Formula & Case & Method & Remark & Nickel 2p3/2 core-electron binding energy shift (ΔCEBE) from the same level in the substrate [eV] \\
\hline
bare NiSi(010), in the setting Pnma, whose b is the shortest axis & surface Ni atom (bonded to 4 Si, and to Cl of the adsorbate; 0.2 Å above the adsorbate-free surface's top heavy atom; one of 2 alike) beside reacted MoOCl4 (split into Cl3MoO (on Ni and Si) and Cl (on Si)), coverage 0.89 per nm² & PBEsol ΔSCF on r²SCAN+rVV10 geometries & its lab check passed, but had no case like this; the thin slab distorts; the surface is metastable, as it has a lower form; other products may be lower & -0.86 \\